[G0W0@ωB97X-D3(BJ)//ωB97X-D3(BJ)] gaseous P(vinyl)3, name: trivinylphosphine (remark: not checked against measurements): binding energy of occupied level 15 counted down from the HOMO, degenerate levels counted once = 20.9 eV, binding energy of occupied level 16 counted down from the HOMO, degenerate levels counted once = 24.2 eV, binding energy of occupied level 17 counted down from the HOMO, degenerate levels counted once = 25.0 eV